compound & symmetry & case & functional & remark & result \\
\hline
YB12 (001) surface & Fm-3m & 7.5 Å thick film & GGA-PBEsol & - & D(E) averaged from about 0.2 eV below to about 0.2 eV above EF 0.308 states/eV per atom \\
trigonal BaSi2 & - & - & RPBE+D3 & - & D(E) averaged from about 0.2 eV below to about 0.2 eV above EF 0.373 states/eV per atom \\
Fe & - & (001)-oriented slab, around 8 angstroms thick, outermost iron swapped out for nickel & GGA-PBEsol & doubtful: the cells may be in different spin or electronic states, so their differences needn't come from the stated change & D(E) averaged from about 0.2 eV below to about 0.2 eV above EF 1.047 states/eV per atom \\
GeC & Imm2 & 2D form, 1 ML & rev-vdW-DF2 & doubtful & D(E) averaged from about 0.2 eV below to about 0.2 eV above EF 0.301 states/eV per atom \\
Au2AgSn & Cmcm & (110) surface, 10.2 Å film & optB86b-vdW & doubtful & D(E) averaged from about 0.2 eV below to about 0.2 eV above EF 0.296 states/eV per atom \\
CoCuAl3 (11-20) surface & P3m1 & 8.1 Å thick film & GGA-PBEsol & - & D(E) averaged from about 0.2 eV below to about 0.2 eV above EF 0.476 states/eV per atom \\
V2Al5 (100) surface & P4/mbm & 4.5 Å thick film & GGA-PBE & - & D(E) averaged from about 0.2 eV below to about 0.2 eV above EF 1.386 states/eV per atom \\
hcp Co (0001) surface & P6_3/mmc & 5.9 Å thick film & GGA-PBE & - & D(E) averaged from about 0.2 eV below to about 0.2 eV above EF 1.139 states/eV per atom; spin polarization around the Fermi energy -73.76 %; largest single-site spin moment (m_max) 1.799 μ_B \\